First-principles data

Calculations on a bilayer of boron phosphide on WSSe (S-W-Se from the bottom) with its upper layer shifted 5/6 of the cell's long diagonal from AbA Ab stacking (sites lettered from the bottom, anions in capitals, strained to a common lattice, AbA Bc is at 1/3) with r2SCAN+rVV10 (remark: not checked against measurements) yield an energy relative to AbA Bc stacking of 40.32 meV per unit cell, an interlayer spacing between the facing atomic planes of 3.761 Å and an electrostatic potential step (vacuum above minus below) of 786.6 mV.